First-principles data

At the r²SCAN+rVV10 level, RbLiAg2Br4 in I222 shows a closest Li–Br contact distance of 2.51 angstrom, a closest Ag–Br contact distance of 2.57 angstrom and a closest Rb–Br contact distance of 3.40 angstrom.